V_O near the a-Al2O3/β-Ga2O3(-201) interface (1.1 Å into the β-Ga2O3 from interface 1) was studied in TASK (remark: one site in one model; the same calculation in HSE06 missed its lab check), where its transition level above valence band of β-Ga2O3 (+2/0) equals 1.57 eV.